First-principles data

We ran PET-OMAD, anharmonic (SCPH) (on a structure that the potential relaxed and DFT didn't) on O2RbTl (R-3m) (temperature: 300) and found that its static ω_min in the supercell (SCPH, ML potential, T = 300 K) is 38 cm⁻¹, its lowest static phonon frequency among unit-cell-doubling modes at 300 K from SCPH using a machine-learning interatomic potential is 38 cm⁻¹, its static frequency of the lowest Γ-point optical phonon, if polar, at 300 K from SCPH with a machine-learned potential is 69 cm⁻¹, its degree of anharmonicity σ at 300 K from SCPH with a machine-learning potential is 0.29, its MLIP-based SCPH lattice vibrational free energy at 300 K is -13.0 meV atom⁻¹ and its lowest temperature of dynamical stability from SCPH with an MLIP is 0.0 K.
When LaNi4Th4 (Immm) (temperature: 300) is calculated with PET-OMat, anharmonic (SCPH), on a structure that the potential relaxed and DFT didn't, the static ω_min in the supercell (SCPH, ML potential, T = 300 K) is 8 cm⁻¹, the lowest static phonon frequency among unit-cell-doubling modes at 300 K from SCPH using a machine-learning interatomic potential is 15 cm⁻¹, the degree of anharmonicity σ at 300 K from SCPH with a machine-learning potential is 0.29, the MLIP-based SCPH lattice vibrational free energy at 300 K is -70.9 meV atom⁻¹ and the lowest temperature of dynamical stability from SCPH with an MLIP is 0.0 K.
When LaOSbZn (P4/nmm) (temperature: 300) is calculated with PET-MAD, anharmonic (SCPH), on a structure that the potential relaxed and DFT didn't, the static ω_min in the supercell (SCPH, ML potential, T = 300 K) is 25 cm⁻¹, the lowest static phonon frequency among unit-cell-doubling modes at 300 K from SCPH using a machine-learning interatomic potential is 25 cm⁻¹, the static frequency of the lowest Γ-point optical phonon, if polar, at 300 K from SCPH with a machine-learned potential is 54 cm⁻¹, the degree of anharmonicity σ at 300 K from SCPH with a machine-learning potential is 0.25, the MLIP-based SCPH lattice vibrational free energy at 300 K is -28.7 meV atom⁻¹ and the lowest temperature of dynamical stability from SCPH with an MLIP is 0.0 K.
When Cu2ScInO4 (R-3m) (temperature: 300) is calculated with PET-MAD, anharmonic (SCPH), on a structure that the potential relaxed and DFT didn't, the static ω_min in the supercell (SCPH, ML potential, T = 300 K) is 25 cm⁻¹, the lowest static phonon frequency among unit-cell-doubling modes at 300 K from SCPH using a machine-learning interatomic potential is 25 cm⁻¹, the static frequency of the lowest Γ-point optical phonon, if polar, at 300 K from SCPH with a machine-learned potential is 45 cm⁻¹, the degree of anharmonicity σ at 300 K from SCPH with a machine-learning potential is 0.23, the MLIP-based SCPH lattice vibrational free energy at 300 K is 24.4 meV atom⁻¹ and the lowest temperature of dynamical stability from SCPH with an MLIP is 0.0 K.
When Cs2F6Ge (Fm-3m) (temperature: 300) is calculated with PET-MAD, anharmonic (SCPH), on a structure that the potential relaxed and DFT didn't, the static ω_min in the supercell (SCPH, ML potential, T = 300 K) is 25 cm⁻¹, the lowest static phonon frequency among unit-cell-doubling modes at 300 K from SCPH using a machine-learning interatomic potential is 33 cm⁻¹, the degree of anharmonicity σ at 300 K from SCPH with a machine-learning potential is 0.26, the MLIP-based SCPH lattice vibrational free energy at 300 K is -5.8 meV atom⁻¹ and the lowest temperature of dynamical stability from SCPH with an MLIP is 0.0 K.
We ran PET-OMAD, anharmonic (SCPH) (on a structure that the potential relaxed and DFT didn't) on CdF3K (R-3c) (temperature: 300) and found that its static ω_min in the supercell (SCPH, ML potential, T = 300 K) is 29 cm⁻¹, its lowest static phonon frequency among unit-cell-doubling modes at 300 K from SCPH using a machine-learning interatomic potential is 37 cm⁻¹, its degree of anharmonicity σ at 300 K from SCPH with a machine-learning potential is 0.39, its MLIP-based SCPH lattice vibrational free energy at 300 K is -26.4 meV atom⁻¹ and its lowest temperature of dynamical stability from SCPH with an MLIP is 70 K.
When BaH3Pd (Pm-3m) (temperature: 300) is calculated with PET-OMAD, anharmonic (SCPH), on a structure that the potential relaxed and DFT didn't, the static ω_min in the supercell (SCPH, ML potential, T = 300 K) is -152 cm⁻¹, the lowest static phonon frequency among unit-cell-doubling modes at 300 K from SCPH using a machine-learning interatomic potential is -152 cm⁻¹, the SCPH anharmonicity parameter σ at T = 300 K with quantum nuclear motion, using a machine-learning interatomic potential is 0.58 and the anharmonicity measure σ^A at 300 K without zero-point motion (SCPH, machine-learned potential) is 0.44.
We ran PET-MAD, anharmonic (SCPH), on a structure that the potential relaxed and DFT didn't on BO4RbSi (F-43m) (temperature: 300) and found that its static ω_min in the supercell (SCPH, ML potential, T = 300 K) is 80 cm⁻¹, its lowest static phonon frequency among unit-cell-doubling modes at 300 K from SCPH using a machine-learning interatomic potential is 90 cm⁻¹, its degree of anharmonicity σ at 300 K from SCPH with a machine-learning potential is 0.21, its MLIP-based SCPH lattice vibrational free energy at 300 K is 72.6 meV atom⁻¹ and its lowest temperature of dynamical stability from SCPH with an MLIP is 0.0 K.
When GaGeLiO4 (I-4) (temperature: 300) is calculated with PET-MAD, anharmonic (SCPH), on a structure that the potential relaxed and DFT didn't, the static ω_min in the supercell (SCPH, ML potential, T = 300 K) is 56 cm⁻¹, the lowest static phonon frequency among unit-cell-doubling modes at 300 K from SCPH using a machine-learning interatomic potential is 58 cm⁻¹, the static frequency of the lowest Γ-point optical phonon, if polar, at 300 K from SCPH with a machine-learned potential is 201 cm⁻¹, the degree of anharmonicity σ at 300 K from SCPH with a machine-learning potential is 0.21, the MLIP-based SCPH lattice vibrational free energy at 300 K is 51.3 meV atom⁻¹ and the lowest temperature of dynamical stability from SCPH with an MLIP is 0.0 K.